Simulation summary

Formula	System	Theory	Remark	Result
an isolated pair of neutral N and Y atoms	lowest electronic state found, relative to the separate atoms	scalar-relativistic PBE0	not checked against measurements	interaction energy at a separation of 1 Å 37.45 eV; interaction energy at a separation of 1.1 Å 19.91 eV; interaction energy at a separation of 1.2 Å 9.546 eV; interaction energy at a separation of 1.3 Å 3.366 eV; interaction energy at a separation of 1.4 Å -0.333 eV; interaction energy at a separation of 1.5 Å -2.487 eV
free pair of neutral fluorine and gallium atoms	zero of energy at infinitely separated atoms, lowest electronic state obtained	scalar-relativistic CCSD(T)	not checked against measurements	interaction energy at a separation of 1 Å 35.45 eV; interaction energy at a separation of 1.1 Å 17.55 eV; interaction energy at a separation of 1.2 Å 6.951 eV; interaction energy at a separation of 1.3 Å 0.792 eV; interaction energy at a separation of 1.4 Å -2.706 eV; interaction energy at a separation of 1.5 Å -4.615 eV
free pair of neutral helium and bromine atoms	zero of energy at infinitely separated atoms, lowest electronic state obtained	scalar-relativistic CCSD(T)	not checked against measurements	interaction energy at a separation of 0.07 Å 8451.7 eV; interaction energy at a separation of 0.1 Å 4951.8 eV; interaction energy at a separation of 0.125 Å 3448.1 eV; interaction energy at a separation of 0.15 Å 2504.6 eV; interaction energy at a separation of 0.2 Å 1431.7 eV; interaction energy at a separation of 0.25 Å 890.2 eV
free pair of neutral neon and tin atoms	zero of energy at infinitely separated atoms, lowest electronic state obtained	scalar-relativistic ωB97M-V	not checked against measurements	interaction energy at a separation of 1.8 Å 2.678 eV; interaction energy at a separation of 2 Å 1.215 eV; interaction energy at a separation of 2.2 Å 0.545 eV; interaction energy at a separation of 2.4 Å 0.232 eV; interaction energy at a separation of 2.6 Å 0.086 eV; interaction energy at a separation of 2.8 Å 0.021 eV
an isolated pair of neutral Ru and Tl atoms	lowest electronic state found, relative to the separate atoms	scalar-relativistic MP2	not checked against measurements; lacks spin-orbit coupling, which matters here; far from CCSD(T), as second order isn't enough	interaction energy at a separation of 1.8 Å 7.217 eV
an isolated pair of neutral S and Hf atoms	lowest electronic state found, relative to the separate atoms	scalar-relativistic MP2	not checked against measurements	interaction energy at a separation of 0.45 Å 2225.8 eV; interaction energy at a separation of 0.5 Å 1594.2 eV; interaction energy at a separation of 0.6 Å 863.4 eV; interaction energy at a separation of 0.7 Å 506.1 eV; interaction energy at a separation of 0.8 Å 311.9 eV
free pair of neutral lithium and technetium atoms	zero of energy at infinitely separated atoms, lowest electronic state obtained	scalar-relativistic r²SCAN	not checked against measurements; r2SCAN's free Tc atom has a configuration that isn't the lowest in CCSD(T)	interaction energy at a separation of 0.6 Å 170.4 eV; interaction energy at a separation of 0.7 Å 102.7 eV; interaction energy at a separation of 0.8 Å 63.55 eV; interaction energy at a separation of 0.9 Å 39.54 eV; interaction energy at a separation of 1 Å 24.59 eV; interaction energy at a separation of 1.1 Å 15.38 eV
free pair of neutral nickel and tin atoms	zero of energy at infinitely separated atoms, lowest electronic state obtained	scalar-relativistic r²SCAN	not checked against measurements	interaction energy at a separation of 0.3 Å 8730.2 eV; interaction energy at a separation of 0.35 Å 5874.5 eV; interaction energy at a separation of 0.4 Å 4095.9 eV; interaction energy at a separation of 0.45 Å 2953.5 eV; interaction energy at a separation of 0.5 Å 2116.3 eV; interaction energy at a separation of 0.6 Å 1120.1 eV
free pair of neutral copper and tin atoms	zero of energy at infinitely separated atoms, lowest electronic state obtained	scalar-relativistic Hartree-Fock	not checked against measurements	interaction energy at a separation of 0.7 Å 670.3 eV; interaction energy at a separation of 0.8 Å 412.4 eV; interaction energy at a separation of 0.9 Å 261.4 eV; interaction energy at a separation of 1 Å 166.3 eV; interaction energy at a separation of 1.1 Å 103.0 eV; interaction energy at a separation of 1.2 Å 64.35 eV
free pair of neutral lithium and xenon atoms	zero of energy at infinitely separated atoms, lowest electronic state obtained	scalar-relativistic CCSD(T)	not checked against measurements	interaction energy at a separation of 0.45 Å 518.3 eV; interaction energy at a separation of 0.5 Å 397.6 eV; interaction energy at a separation of 0.6 Å 241.1 eV; interaction energy at a separation of 0.7 Å 150.6 eV; interaction energy at a separation of 0.8 Å 97.72 eV; interaction energy at a separation of 0.9 Å 66.26 eV
free pair of neutral argon and chromium atoms	zero of energy at infinitely separated atoms, lowest electronic state obtained	scalar-relativistic PBE0	not checked against measurements	interaction energy at a separation of 3 Å 0.107 eV
free pair of neutral arsenic and silver atoms	zero of energy at infinitely separated atoms, lowest electronic state obtained	scalar-relativistic ωB97M-V	not checked against measurements	interaction energy at a separation of 0.8 Å 449.7 eV; interaction energy at a separation of 0.9 Å 282.7 eV; interaction energy at a separation of 1 Å 175.6 eV; interaction energy at a separation of 1.1 Å 108.5 eV; interaction energy at a separation of 1.2 Å 67.64 eV; interaction energy at a separation of 1.3 Å 42.33 eV
free pair of neutral lithium and bismuth atoms	zero of energy at infinitely separated atoms, lowest electronic state obtained	scalar-relativistic PBE0	not checked against measurements; lacks spin-orbit coupling, which matters here	interaction energy at a separation of 0.7 Å 163.1 eV; interaction energy at a separation of 0.8 Å 103.0 eV; interaction energy at a separation of 0.9 Å 65.95 eV; interaction energy at a separation of 1 Å 43.11 eV; interaction energy at a separation of 1.1 Å 28.79 eV; interaction energy at a separation of 1.2 Å 19.60 eV
free pair of neutral yttrium and barium atoms	zero of energy at infinitely separated atoms, lowest electronic state obtained	scalar-relativistic PBE0	not checked against measurements	interaction energy at a separation of 0.35 Å 8361.5 eV; interaction energy at a separation of 0.4 Å 5733.2 eV; interaction energy at a separation of 0.45 Å 4112.7 eV; interaction energy at a separation of 0.5 Å 3056.2 eV; interaction energy at a separation of 0.6 Å 1763.1 eV; interaction energy at a separation of 0.7 Å 1033.3 eV
an isolated pair of neutral Zn and Tl atoms	lowest electronic state found, relative to the separate atoms	scalar-relativistic CCSD(T)	not checked against measurements	interaction energy at a separation of 0.8 Å 519.7 eV; interaction energy at a separation of 0.9 Å 323.4 eV; interaction energy at a separation of 1 Å 206.2 eV
free pair of neutral indium and iodine atoms	zero of energy at infinitely separated atoms, lowest electronic state obtained	scalar-relativistic LDA	not checked against measurements	interaction energy at a separation of 1.4 Å 52.13 eV; interaction energy at a separation of 1.5 Å 34.25 eV; interaction energy at a separation of 1.6 Å 22.13 eV; interaction energy at a separation of 1.8 Å 7.954 eV; interaction energy at a separation of 2 Å 1.066 eV; interaction energy at a separation of 2.2 Å -2.220 eV
an isolated pair of neutral P and Ge atoms	lowest electronic state found, relative to the separate atoms	scalar-relativistic r²SCAN	not checked against measurements	interaction energy at a separation of 1.1 Å 47.35 eV; interaction energy at a separation of 1.2 Å 30.27 eV; interaction energy at a separation of 1.3 Å 18.47 eV; interaction energy at a separation of 1.4 Å 10.33 eV; interaction energy at a separation of 1.5 Å 4.836 eV; interaction energy at a separation of 1.6 Å 1.241 eV
free pair of neutral titanium and yttrium atoms	zero of energy at infinitely separated atoms, lowest electronic state obtained	scalar-relativistic PBE0	not checked against measurements	interaction energy at a separation of 1.2 Å 50.08 eV; interaction energy at a separation of 1.3 Å 31.87 eV; interaction energy at a separation of 1.4 Å 19.97 eV; interaction energy at a separation of 1.5 Å 12.05 eV; interaction energy at a separation of 1.6 Å 6.875 eV; interaction energy at a separation of 1.8 Å 1.704 eV
an isolated pair of neutral Ga and Sb atoms	lowest electronic state found, relative to the separate atoms	scalar-relativistic PBE0	not checked against measurements	interaction energy at a separation of 0.7 Å 750.6 eV; interaction energy at a separation of 0.8 Å 459.9 eV; interaction energy at a separation of 0.9 Å 280.3 eV; interaction energy at a separation of 1 Å 171.3 eV; interaction energy at a separation of 1.1 Å 106.3 eV; interaction energy at a separation of 1.2 Å 67.23 eV
free pair of neutral hydrogen and molybdenum atoms	zero of energy at infinitely separated atoms, lowest electronic state obtained	scalar-relativistic PBE0	not checked against measurements	interaction energy at a separation of 1.2 Å 0.974 eV; interaction energy at a separation of 1.3 Å -0.528 eV; interaction energy at a separation of 1.4 Å -1.459 eV
free pair of neutral cesium and thallium atoms	zero of energy at infinitely separated atoms, lowest electronic state obtained	scalar-relativistic LDA	not checked against measurements	interaction energy at a separation of 0.9 Å 593.6 eV; interaction energy at a separation of 1 Å 376.7 eV; interaction energy at a separation of 1.1 Å 243.0 eV
free pair of neutral neon and tantalum atoms	zero of energy at infinitely separated atoms, lowest electronic state obtained	scalar-relativistic PBE0	not checked against measurements; lacks spin-orbit coupling, which matters here	interaction energy at a separation of 1.4 Å 13.37 eV; interaction energy at a separation of 1.5 Å 8.603 eV; interaction energy at a separation of 1.6 Å 5.615 eV; interaction energy at a separation of 1.8 Å 2.412 eV; interaction energy at a separation of 2 Å 1.117 eV; interaction energy at a separation of 2.2 Å 0.595 eV
free pair of neutral iron and rhenium atoms	zero of energy at infinitely separated atoms, lowest electronic state obtained	scalar-relativistic PBE0	not checked against measurements; lacks spin-orbit coupling, which matters here	interaction energy at a separation of 1 Å 128.9 eV; interaction energy at a separation of 1.1 Å 75.12 eV; interaction energy at a separation of 1.2 Å 43.12 eV; interaction energy at a separation of 1.3 Å 24.23 eV; interaction energy at a separation of 1.4 Å 13.32 eV; interaction energy at a separation of 1.5 Å 7.182 eV
an isolated pair of neutral S and V atoms	lowest electronic state found, relative to the separate atoms	scalar-relativistic LDA	not checked against measurements	interaction energy at a separation of 1.1 Å 38.46 eV; interaction energy at a separation of 1.2 Å 23.43 eV; interaction energy at a separation of 1.3 Å 13.19 eV; interaction energy at a separation of 1.4 Å 6.015 eV; interaction energy at a separation of 1.5 Å 1.178 eV; interaction energy at a separation of 1.6 Å -2.005 eV